DFT results

formula	case	functional	Si-F distance (forming bond) [Å]	Si-F Mayer bond order (forming bond)
TS of the ligand exchange WF$_6$(g) + SiH$_2$I$_2$(g) → WF$_5$I(g) + SiH$_2$FI(g)	via the spin-singlet route	ωB97X-D3(BJ)	1.79	0.61